formula; space group; system; functional; remark; result
Sr3HfAl2O9; P-3m1; -; rev-vdW-DF2; -; DOS near E_F (about ±0.4 eV) 0.566 states/eV per atom
tetragonal Ca-Zn-Ga compound Ca₆ZnGa(1 0 0) slab; #139; 7.8-Å-thick slab; LDA; -; DOS near E_F (about ±0.2 eV) 1.065 states/eV per atom
orthorhombic Mn-Fe-Pt-Ni compound MnFePtNi; #44; neutral Ni-on-Mn antisite defect, supercell of 32 atoms; OFR2; -; "DOS near E_F (about ±0.4 eV) 1.138 states/eV per atom; electron spin polarization in an energy window around E_F -1.45 %; M_tot per cell 4.678 Bohr magnetons; highest spin magnetic moment among all atomic sites 3.171 Bohr magnetons"
orthorhombic magnesium palladium copper oxide (MgPdCuO₄); #74; -; r2SCAN; -; "length of lattice vector a 5.752 Å; length of lattice vector b 5.963 Å; unit-cell edge length c 9.011 Å"
BaAg4Sb2; P42/mnm; (100) surface, 8.5 Å film; r²SCAN+SOC; -; vacuum work function 4.1 eV
monoclinic TiMg₄SiO₈; #12; Bi-for-Si substitution, substitution level 1/4; PBEsol; -; "M_tot per cell 1 Bohr magnetons; highest spin magnetic moment among all atomic sites 0.188 Bohr magnetons"
Hf2ZrC2N; P3m1; -; HSE06; -; DOS near E_F (about ±0.4 eV) 0.130 states/eV per atom
MgAg3In3; R-3; -; optPBE-vdW; doubtful: it includes the strain energy of another functional's geometry; formation energy from the elements 0.0 eV atom⁻¹
rhombohedral magnesium lutetium aluminum oxide (MgLuAlO₄); #160; (112̄0) surface plane, 6.7-Å-thick slab; HSE06; -; calculated minimum direct band gap 4.899 eV
Ti2NbCo; -; (110) film, about 8 Å thick (on the ordered crystal's own axes), with Ir for the outermost Co; PBEsol; -; vacuum work function 4.3 eV
cubic Hf-Fe-Rh-In compound HfFeRhIn; #216; neutral missing Rh atom, supercell of 32 atoms; r2SCAN; doubtful: the run may have ended in a false, metastable or unconverged electronic or spin state; "DOS near E_F (about ±0.4 eV) 0.828 states/eV per atom; electron spin polarization in an energy window around E_F -32.20 %; M_tot per cell 9.304 Bohr magnetons; highest spin magnetic moment among all atomic sites 2.096 Bohr magnetons"
trigonal AgCsTeCl₆(112̄0) slab; #149; 6.9-Å-thick slab; PBEsol; -; "nearest-neighbor distance averaged over all atoms 2.489 Å; slab thickness d between the centres of the outermost atoms 6.125 Å; closest atom–atom distance 2.298 Å"
hexagonal calcium tungsten nitride (Ca₃WN₃); #176; (0001) surface plane, 12.5-Å-thick slab; LDA; -; DOS near E_F (about ±0.2 eV) 0.346 states/eV per atom
monoclinic Hg₄CdAs₂I₄; #4; -; r2SCAN; -; "calculated maximum gap around the Fermi energy 0.997 eV; calculated highest occupied to lowest unoccupied eigenvalue gap 0.997 eV"
monoclinic In₂Mg₄AsPN₈; #6; -; vdW-DF-cx; -; atomic volume 13 Å³/atom
orthorhombic Zn₂CdS₂Te; #44; -; HSE06; doubtful: it includes the strain energy of another functional's geometry; formation energy from the elements -0.8 eV atom⁻¹
monoclinic Sn₂Ge₅Se₂Te₅; #8; S-for-Se substitution (next to 6 Ge), substitution level 1/6; HSE06; -; "calculated maximum gap around the Fermi energy 0.702 eV; calculated highest occupied to lowest unoccupied eigenvalue gap 0.702 eV"
monoclinic vanadium tin platinum selenide (V₂SnPt₂Se₁₀); #8; atomically thin sheet, 2L; HSE06+D3(BJ); doubtful: this k-mesh is coarse for a metal; EA 5.6 eV
monoclinic Mg-Cu-Ga compound Mg₄CuGa(0 0 1) slab; #15; 9.5-Å-thick slab; PBEsol; -; vacuum work function 3.7 eV
CrPt5; P4/mmm; (110) surface, 5.7 Å film; PBEsol; doubtful; "nearest-neighbor distance averaged over all atoms 2.652 Å; slab thickness d between the centres of the outermost atoms 3.814 Å; closest atom–atom distance 2.570 Å"
tetragonal Hf-Zr-Ni compound Hf₂ZrNi(1 1 0) slab; #123; 6.7-Å-thick slab; r2SCAN; -; vacuum work function 3.8 eV
tetragonal In₅N₂P₂Sb(1 0 0) slab; #119; 7.8-Å-thick slab; HSE06; doubtful: it includes the strain energy of another functional's geometry; specific surface energy 0.5 J m⁻²
monoclinic Ga₃In₃P₅As; #6; neutral As-on-Ga antisite defect (site 2 of 3), supercell of 24 atoms; HSE12s; -; "calculated maximum gap around the Fermi energy 0.230 eV; calculated highest occupied to lowest unoccupied eigenvalue gap 0.230 eV; M_tot per cell 0.000 Bohr magnetons; highest spin magnetic moment among all atomic sites 0.000 Bohr magnetons"
triclinic Sb₆S₂Se₃Te₄; #1; neutral missing Se atom (site 2 of 3), 30-atom cell, μ_i = μ_i(pure element); r²SCAN+D3(BJ); doubtful: it includes the strain energy of another functional's geometry; defect formation energy 1.4 eV
orthorhombic calcium lanthanum tantalum nitride (Ca₂LaTaN₄); #31; neutral missing N atom (site 2 of 3), supercell of 32 atoms; HSE06; -; "calculated maximum gap around the Fermi energy 1.093 eV; calculated highest occupied to lowest unoccupied eigenvalue gap 0.648 eV; M_tot per cell 1 Bohr magnetons; highest spin magnetic moment among all atomic sites 0.089 Bohr magnetons"
tetragonal sodium cobalt oxide (Na₃CoO₂); #136; -; HSE06; -; magnetic moment 0.3 μB/atom
Mg2Cu3P; P63/mmc; (10-10) surface, 4.3 Å film; r2SCAN; -; vacuum work function 3.8 eV
trigonal In₃PSb₂; #164; neutral P-on-Sb antisite defect, 24-atom cell, μ_i = μ_i(pure element); r²SCAN+SOC; doubtful: it includes the strain energy of another functional's geometry; defect formation energy 0.1 eV
orthorhombic La-Cu-Sn compound La₃Cu₂Sn₂(1 0 0) slab; #71; 8.8-Å-thick slab; r²SCAN+D3(BJ)-ATM; -; calculated bandgap energy 0.0 eV
orthorhombic tungsten titanium molybdenum sulfide (W₂TiMoS₈); #25; neutral H interstitial, supercell of 24 atoms; rVV10; -; DOS near E_F (about ±0.4 eV) 0.220 states/eV per atom
Co2Ge3O8; C2/m; (100) surface, 9.5 Å film; PET-OMat-S (machine-learned potential); -; specific surface energy 0.5 J m⁻²
trigonal InSrGeH; #156; -; SCAN+rVV10; -; calculated bandgap energy 0.6 eV